First-principles data

Within RPBE, Mo solute occupying a host-atom site in the Σ5 (310)/[001] symmetric tilt GB of fcc Cu (one molybdenum atom for every 0.20 nm² of grain boundary, elongated normal to it at 0 K with transverse dimensions constrained, 40-site bicrystal of least width 3.6 Å, boundaries separated by 12 Å, strain based on the clean bicrystal's length, positive values tensile) is found to have a normal stress (at 0% strain) of 0.1 GPa, a normal stress (at 3% strain) of 4.3 GPa, a normal stress (at 6% strain) of 7.8 GPa, a normal stress (at 9% strain) of 10.8 GPa, a normal stress (at 12% strain) of 13.0 GPa and a normal stress (at 15% strain) of 14.7 GPa. the (10-13)[1-210] symmetric tilt grain boundary in hcp Ru (pulled along its normal at 0 K with the lateral lattice held, 44-site bicrystal 2.7 Å across at its narrowest with boundaries 13 Å apart, 450 eV cutoff, strain counted from the clean bicrystal's length, tension positive) was studied in DFT-PBEsol, where its normal stress (at 0% strain) equals -0.5 GPa, its normal stress (at 3% strain) equals 16.4 GPa, its normal stress (at 6% strain) equals 29.1 GPa, its normal stress (at 9% strain) equals 37.7 GPa, its normal stress (at 10.5% strain) equals 40.2 GPa and its normal stress (at 11.25% strain) equals 38.7 GPa.